## tetragonal SrLaRu₂Ge₂ (space group P4mm)
BEEF-vdW results
density of states within about 0.4 eV of the Fermi level: 0.675 states/eV per atom

## hexagonal Ba₅Al₆ (space group P6̄m2)
DFT-PBEsol results
density of states within about 0.4 eV of the Fermi level: 0.682 states/eV per atom

## monoclinic Ba₄BiTeO (space group P2₁/m), V(Bi)⁰ defect, 28 atoms per supercell
DFT-HSE06 results
density of states within about 0.4 eV of the Fermi level: 0.634 states/eV per atom

## hexagonal Hf₆CuTe₂ (space group P6̄2m)
DFT-r2SCAN results
density of states within about 0.4 eV of the Fermi level: 0.515 states/eV per atom

## rhombohedral La₄Te₃S (space group R3̄m), V(S)⁰ defect, 32 atoms per supercell
DFT-HSE06 results
density of states within about 0.4 eV of the Fermi level: 0.521 states/eV per atom

## NbMo₄SSe₉, isolated sheet
r2SCAN+SOC results
density of states within about 0.4 eV of the Fermi level: 0.380 states/eV per atom

## La4HfAs5 (space group I4), Zn substituting for As (next to 2 Hf and 4 La), 1 in 15
DFT-HSE06 results
density of states within about 0.4 eV of the Fermi level: 0.263 states/eV per atom

## orthorhombic LuCoH₃ (space group Cmcm)
DFT-PBEsol results
density of states within about 0.4 eV of the Fermi level: 0.245 states/eV per atom

## TiMo7 (space group P4/mmm)
DFT-PBEsol results
density of states within about 0.4 eV of the Fermi level: 0.553 states/eV per atom

## monoclinic In₆Al₂N₅P₃ (space group Cm), V(P)⁰ defect (site 2 of 3), 32 atoms per supercell
HISS results
density of states within about 0.4 eV of the Fermi level: 0.101 states/eV per atom

## tetragonal NbMo₂CrN₂ (space group P4mm)
DFT-r2SCAN results
remark: doubtful
density of states within about 0.4 eV of the Fermi level: 0.422 states/eV per atom
spin polarisation near the Fermi level: 10.74 %
largest spin moment on one atom: 2.704 μB

## tetragonal YAl₆ (space group P4/nbm), Sr(Y) defect, substitution level 1/4
HISS results
density of states within about 0.4 eV of the Fermi level: 0.216 states/eV per atom

## rhombohedral Hf₂GaC (space group R3m), Ga(C)⁰ defect, 28 atoms per supercell
DFT-PBEsol results
density of states within about 0.4 eV of the Fermi level: 0.429 states/eV per atom

## Y6As4PBi (space group C2/m)
DFT-PBEsol results
density of states within about 0.4 eV of the Fermi level: 0.159 states/eV per atom
energy of mixing from Y6As5Bi and Y6P5Bi in the C2/m structure: 0.450 meV/atom

## orthorhombic La₂Rh₅B₄ (space group Fmmm)
DFT-HSE06 results
density of states within about 0.4 eV of the Fermi level: 0.252 states/eV per atom

## hexagonal ScFe₆Sn₆ (space group P6/mmm), Ga(Sn) defect (site 3 of 3), substitution level 1/18
DFT-PBEsol results
density of states within about 0.4 eV of the Fermi level: 0.823 states/eV per atom
spin polarisation near the Fermi level: -27.04 %
net spin moment of the cell: 35.05 μB
largest spin moment on one atom: 2.119 μB

## tetragonal Co₄Pt₃Pd (space group P4/mmm), Fe(Pt) defect (site 2 of 2), 16.7% Fe substitution
DFT (LDA) results
density of states within about 0.4 eV of the Fermi level: 1.252 states/eV per atom
spin polarisation near the Fermi level: -57.27 %
net spin moment of the cell: 19.36 μB
largest spin moment on one atom: 2.748 μB

## cubic HfMoFe₄ (space group F4̄3m), V(Mo)⁰ defect, 24 atoms per supercell
DFT-r2SCAN results
density of states within about 0.4 eV of the Fermi level: 0.875 states/eV per atom
spin polarisation near the Fermi level: 18.57 %
net spin moment of the cell: 33.06 μB
largest spin moment on one atom: 2.550 μB

## rhombohedral TiTaCN (space group R3m)
rSCAN results
density of states within about 0.4 eV of the Fermi level: 0.322 states/eV per atom

## CaCu2O3 (space group Pmmn), Li substituting for Ca, 1 in 8
DFT-HSE06 results
remark: doubtful: the cells may differ in a second way, such as a distortion that only some of them made, so their differences needn't come from the stated change
density of states within about 0.4 eV of the Fermi level: 0.160 states/eV per atom

## orthorhombic MgY₂Rh₄P₃ (space group C222), Hf(Y) defect, substitution level 1/6
HISS results
density of states within about 0.4 eV of the Fermi level: 0.264 states/eV per atom

## rhombohedral Ni₂Cu₂Al₃ (space group R3m), Pd(Ni) defect (site 2 of 2), 25% Pd substitution
DFT-PBEsol results
density of states within about 0.4 eV of the Fermi level: 0.500 states/eV per atom

## orthorhombic Ce₂Si₇ (space group Cmmm), Sn(Si) defect (4-fold site), substitution level 1/28
HSEsol results
density of states within about 0.4 eV of the Fermi level: 0.564 states/eV per atom

## Ca8Mg3Zn3 (space group Amm2)
DFT-r2SCAN results
density of states within about 0.4 eV of the Fermi level: 0.688 states/eV per atom
energy of mixing from Ca4Mg3 and Ca4Zn3 in the I4/mmm structure: -9.478 meV/atom

## monoclinic PtIn₅ (space group C2/m), Tl(In) defect (site 3 of 4), substitution level 1/20
DFT-r2SCAN results
remark: doubtful
density of states within about 0.4 eV of the Fermi level: 0.234 states/eV per atom

## tetragonal BaAuIn₂Si (space group I4mm)
r2SCAN+SOC results
density of states within about 0.4 eV of the Fermi level: 0.334 states/eV per atom

## orthorhombic Ti₂Ru₃Ir₃Al₄ (space group Imm2)
HSEsol results
density of states within about 0.4 eV of the Fermi level: 0.173 states/eV per atom

## rhombohedral MgScPd₄Ga₂ (space group R3̄m), V(Sc)⁰ defect, 32 atoms per supercell
HSE03 results
density of states within about 0.4 eV of the Fermi level: 0.388 states/eV per atom

## Ta3VCr7Al (space group P3m1), neutral Cr vacancy (site 2 of 3), 36-atom cell
DFT-HSE06 results
density of states within about 0.4 eV of the Fermi level: 0.565 states/eV per atom

## orthorhombic YSc₂RhAl₃Si₂ (space group Amm2), V(Sc)⁰ defect, 36 atoms per supercell
DFT-r2SCAN results
density of states within about 0.4 eV of the Fermi level: 0.274 states/eV per atom

## tetragonal NbMo₂Pt (space group P4₂/mmc), V(Mo)⁰ defect, 32 atoms per supercell
optPBE-vdW results
density of states within about 0.4 eV of the Fermi level: 1.085 states/eV per atom

## trigonal Sc₆PdSi₂ (space group P31m), V(Si)⁰ defect, 27 atoms per supercell
DFT-HSE06 results
density of states within about 0.4 eV of the Fermi level: 0.816 states/eV per atom